Calculated properties

Q: What does PBE0-D3(BJ)/SMD//B3LYP-D4 with no outer waters give for the reaction [GeF4(OH)(H2O)]⁻ (octahedral, singlet) → [GeF4(OH)]⁻ (trigonal bipyramidal, singlet) in water (balanced with H2O(l)) (remark: not checked against measurements)?
A: The standard free energy change ΔG° at 25 °C is -9.4 kJ/mol.

Task: estimate the PBEsol + Boltzmann transport with a constant mean free path result for YCo2Si2 [I4/mmm] (r2SCAN structure) (remark: the same calculation in r2SCAN missed its lab check).
Answer: apparent carrier concentration from the magnitude of the mean Hall coefficient at 295 K 5.83 ×10²² cm⁻³ and Hall mobility per nm of mean free path at 295 K 0.776 cm²/Vs

Q: What does B2GP-PLYP-D3(BJ)//ωB97X-D3(BJ) give for the gas-phase ion-pair formation e⁻ + Zr(NMe2)3 → Zr(NMe2)2⁺ + NMe2⁻ + e⁻ (remark: not checked against measurements)?
A: The minimum energy thermochemically required for the reaction at 0 K is 8.88 eV.

Q: What does transition-state theory on optB88-vdW//r²SCAN+rVV10 give for tetrakis(ethylmethylamido)hafnium adsorbed on AlN(0001) with 75% of the surface Al atoms bearing NH2 and 25% bearing NH3 (1.00 nm² periodic slab model) (remark: not checked against measurements; crowded by its periodic images; the polar slab has an unscreened field)?
A: The Arrhenius E_des for intact molecular desorption at 250 °C is 1.20 eV, the log10 k_des (k_des in s⁻¹) for desorption of the intact molecule at 150 °C is 5.5, the log10 k_des (k_des in s⁻¹) for desorption of the intact molecule at 250 °C is 8.3, the log10 k_des (k_des in s⁻¹) for desorption of the intact molecule at 350 °C is 10.1 and the log10 k_des (k_des in s⁻¹) for desorption of the intact molecule at 450 °C is 11.4.

Q: What does DFT (LDA) give for tetragonal (P42/nmc) ZrO2 with Si on 12.5% of the cation sites, with the dopants filling adjacent cation planes in turn, normal to the polar phase's c axis (stress-free, Zr28Si4O64 cell) (remark: not checked against measurements)?
A: The smallest of the three pseudocubic lattice parameters is 4.952 Å, the intermediate pseudocubic lattice parameter is 5.014 Å and the long-axis lattice parameter of the pseudocubic cell is 5.112 Å.

Task: estimate the r²SCAN+rVV10 result for one H2O molecule in amorphous Ta3N5 (at one cell's lowest site, centred 2.43 Å from the nearest atom of the undisturbed glass, closest contact H to N 1.54 Å, at rest) (remark: a learned potential made the glass; for the intact gas, which may also react with the glass).
Answer: guest harm. vib. freq. (7th highest, glass fixed) 450 cm^-1, guest harm. vib. freq. (8th highest, glass fixed) 270 cm^-1 and guest harm. vib. freq. (9th highest, glass fixed) 150 cm^-1

Q: What does DFT-r2SCAN give for an O atom (bonded to 4 In; 2.97 Å from the defect) at an O vacancy holding one H (charge +1; as H on metal; the missing O was bonded to 2 In and 2 Ga; nearest metals Ga at 2.0 Å, In at 2.1 Å, Ga at 2.3 Å, In at 2.7 Å and Ga at 3.3 Å) in amorphous In-Ga oxide (In:Ga = 3:1) (remark: not checked against measurements; a learned potential made the glass; without the cell's charged background, about 0.2 eV higher per unit of positive charge; with the core hole its sign may differ)?
A: The O 1s BE shift (initial state only) vs. mean O BE of the defect-free film is 0.12 eV and the initial-state O 1s core-level shift (CLS) from the same atom's binding energy in the pristine structure is 0.01 eV.

Q: What does PBEsol (partly with r²SCAN force constants) + T-matrix and Boltzmann transport give for an As interstitial in diamond cubic Si [Fd-3m, #227] (charge state +1, free-carrier scattering neglected, defect concentration 1 × 10²⁰ cm⁻³) (remark: the same calculation in r2SCAN missed its lab check on dopants that give free carriers; from a small supercell, whose images affect the defect strongly)?
A: The lattice thermal conductivity at room temperature with defect scattering from force-constant changes only (defect mass neglected) is 66.9 W/m-K.

Q: What does r²SCAN ΔSCF on HSE06 geometries give for a Si atom (bonded to 1 H at 1.53 Å, 1 O at 1.72 Å and 3 Si at 2.33 to 2.50 Å; bonded to the added H; 0.4 Å into the Si from the interface) at interstitial H (charge -1; 0.5 Å into the amorphous SiO2 from the interface) in a stack of Si(111)–SiO2 interface (remark: atoms' shifts narrowly missed their lab check; one small model of the interface; the frozen core made Si's shifts 12% too large in test molecules)?
A: The Si 2p binding energy shift with respect to the average in the interior of defect-free silicon is 0.04 eV.

Task: estimate the a mean-field microkinetic model on rev-vdW-DF2 (worse than guessing on published processes) result for IrH(PF3)4/AlI3/H2 thermal ALD of IrAl (dosed in that order) on Al/Ir-terminated IrAl(110) (doses: 10 Pa for 2 s then 100 Pa for 10 s then 100 Pa for 10 s, with 5 s purges) (remark: this model missed its lab check; growth from the precursor alone may be false; no growth of IrAl; that may be false, as this functional puts deposition too far uphill).
Answer: net Al growth per cycle at 200 °C 0.00 atoms/nm², net Ir growth per cycle at 200 °C 0.00 atoms/nm², net Al growth per cycle at 300 °C 0.00 atoms/nm², net Ir growth per cycle at 300 °C 0.00 atoms/nm², net Al growth per cycle at 400 °C 0.00 atoms/nm² and net Ir growth per cycle at 400 °C 0.00 atoms/nm²

Task: estimate the TASK result for an N vacancy in the near-interface region of SiO2 on polar-face GaN (5.9 Å into the GaN from interface 2 (N-face (000-1) GaN against SiO2), site bonded to 4 Ga) (remark: one site in one model; a metastable level in HSE06; not converged with the cell's size; an unsure charge correction; the same calculation in HSE06 missed its lab check).
Answer: Fermi level position above the GaN VBM where the stable charge state changes between +3 and +2 0.33 eV

Task: estimate the r²SCAN on r²SCAN+rVV10 geometries result for 2H-MoS2 (P63/mmc) with V on 4.17% of the Mo sites (7.7×10²⁰ cm⁻³) (bulk layered crystal, periodic array of neutral dopants, at the undoped r2SCAN+rVV10 lattice, no spin-orbit coupling) (remark: not checked against measurements).
Answer: cell volume times rms matrix element of the dopant potential between valence states separated by 0.66 Å⁻¹ and lying 0.62 eV from the band edge 77 eV Å³

Task: estimate the r²SCAN+rVV10 result for a parallel bilayer of MoSe2 with its upper layer shifted 1/6 of the cell's long diagonal from AbA AbA stacking (sites lettered from the bottom, anions in capitals, AbA BcB is at 1/3) (remark: not checked against measurements).
Answer: stacking energy relative to AbA BcB 45.16 meV per unit cell, perpendicular distance between facing atomic planes of neighbouring layers 3.611 Å and electrostatic potential jump from the vacuum below to the vacuum above -8.1 mV

Task: estimate the HSE06 on r²SCAN+rVV10 geometries result for an (010)-oriented 180° domain boundary in polar orthorhombic Hf0.5Zr0.5O2, space group Pca2_1 (with the tetragonal pattern reversed and the polar layers shifted by half a cell, cations ordered in planes that alternate along c, at -2% biaxial strain across the polar axis) (remark: not checked against measurements).
Answer: computed Eg (of a single domain, on the supercell's k-mesh) 5.64 eV, computed Eg (with the walls, on the supercell's k-mesh) 4.96 eV, VBM shift relative to a single domain 0.51 eV and Ec − Ec(single domain) -0.18 eV

Q: What does RPBE//rev-vdW-DF2 give for CH2C(CH)CH2 adsorbed on Ru(0001) precovered with 12.6 O per nm² (1.59 nm² cell) (remark: the same calculation in rev-vdW-DF2 missed its lab check on clean surfaces; the clean surface's cell may differ in width)?
A: The weakening of adsorption relative to the clean surface (positive if weaker) is 2.16 eV.

Task: estimate the PBEsol + spin-orbit coupling + Landauer transport result for the bcc W(110) / 7 N atoms per nm² / fcc Cu(111) junction (listed from the bottom up, matched at 14:18 surface cells, strained by up to 1.3%, each crystal's close-packed rows turned from the last one's by 6°) (remark: the same calculation in r2SCAN missed its lab check on sharp joins of pure metals; an idealized interface; a lower structure may exist).
Answer: AR 1.80 fΩ m², average electron reflection coefficient, incident from the bottom W 54.2 %, ⟨R⟩ for electrons impinging from the top Cu lead 69.2 % and conductance per area from the Landauer formula 0.3435 ×10¹⁵ S/m²

Task: estimate the r²SCAN+rVV10//rev-vdW-DF2 result for the reaction SiH3N(CH3)2* → SiH2N(CH3)2* + H* on Si-terminated ZrSi2(021) (axes c < a < b) (remark: not checked against measurements).
Answer: ΔrE for separately adsorbed species -0.90 eV

Task: estimate the ωB97M-V//ωB97X-D3(BJ) result for gaseous Nb(NMe2)4 (name: tetrakis(dimethylamido)niobium).
Answer: energy change of the cation on relaxation from the neutral geometry -0.83 eV

Q: What does DFT-PBEsol give for a Ni interstitial in diamond (C) (at the global minimum of its migration energy profile) (remark: the same calculation in r2SCAN missed its lab check)?
A: The V_rel (q = 0) is 15.3 Å³.

Task: estimate the transition-state theory on optB88-vdW//r²SCAN+rVV10 result for the reaction N-H* + SiCl4 → N-SiCl3* + HCl on amorphous Si3N4 with 4.3 NH2 and 4.3 NH per nm² (1.16 nm² cell, gas at 10 Pa) (remark: r2SCAN+rVV10 missed its lab check on sticking probabilities; includes a surface proton's move; its edge-sharing tetrahedra may be unusually reactive; one patch of a glass that a learned potential made; the adsorbed by-product has given its proton to another atom; the slab has a lower form).
Answer: log10(net TOF / s⁻¹) at 150 °C, without competing reactions 4.2, log10(net TOF / s⁻¹) at 250 °C, without competing reactions 3.9, log10(net TOF / s⁻¹) at 350 °C, without competing reactions 3.5 and log10(net TOF / s⁻¹) at 450 °C, without competing reactions 3.1

Task: estimate the r²SCAN+rVV10 result for the etch step ClF3(g) → Cl (on 1 Co and 1 Si) + 3 F (each on 1 Si) (ClF3 breaking its Cl-F bond) on bare CoSi2(111), ending in a Si-Co-Si trilayer (1.10 nm² cell) (remark: other bonds change too).
Answer: ZPE correction to the reaction energy (separated reactants → product) 0.03 eV

Q: What does ωB97M-V//r²SCAN+rVV10 give for EtOH adsorbed on amorphous HfO2 with 6.7 OH per nm² (not dissociated, surface concentration 0.84E14 cm-2) (remark: not checked against measurements; one small patch, and a learned potential made the glass)?
A: The Ead (negative values indicate attraction to the surface) is -1.17 eV.

Task: estimate the DD-PBE0 result for Cl on O's site in amorphous InGaZnO4 (cooled at 3 K/ps) (at an O site originally bonded to Zn at 2.02 Å, In at 2.07 Å, Zn at 2.10 Å, In at 2.12 Å, Fermi level at the conduction band minimum, against ½Cl2 and ½O2) (remark: a learned potential made the glass; not checked against measurements; one site in one model; the ion has left its site, so it's more like an interstitial near a neutral vacancy; includes a lasting rearrangement of the glass).
Answer: formation energy in charge state -1 2.83 eV

Task: estimate the B2GP-PLYP-D3(BJ)//ωB97X-D3(BJ) result for the gas-phase dissociative electron attachment e⁻ + ReOF → ReF⁻ + O (remark: not checked against measurements).
Answer: minimum energy thermochemically required for the reaction at 0 K 5.66 eV